Tl2HgNpCl6 in R3 was studied in r2SCAN+rVV10, where its effective density of valence states at 300 K equals 1.7e+20 per cm³, its distance to the next valence band of its spin equals 0.08 eV and its distance to the valence top of the other spin equals 0.29 eV. Within r2SCAN+U+rVV10, the rubidium silver manganese bromide Rb2AgMnBr5 in Cmc21, orthorhombic is found to have an energy above hull of 29 meV/atom and a density of 4.36 g/cm³. KBiGeS4 in P21/c, monoclinic was studied in r2SCAN+rVV10, where its quadrupole coupling size (Bi) equals 116 MHz, its highest NQR line (Bi) equals 19.3 MHz, its field gradient Vzz (Ge) equals 3.15 ×10²¹ V/m², its field gradient's asymmetry (Ge) equals 0.79, its quadrupole coupling size (Ge) equals 14.9 MHz and its highest NQR line (Ge) equals 2.36 MHz. Ru2PdAl3 intermetallic in P4/mmm, tetragonal was studied in r²SCAN, where its mean Bader basin volume (Ru) equals 22.3 Å³, its mean Bader basin volume (Pd) equals 20.6 Å³ and its mean Bader basin volume (Al) equals 5.3 Å³.